Simulation summary

K₃AlGa₂Sb₃H₃ (Cm, no. 8) | DFT (LDA) (remark: doubtful: it includes the strain energy of another functional's geometry) | ΔH_mix relative to KAlSbH (R3m) and KGaSbH (R3m) 1.511 meV per atom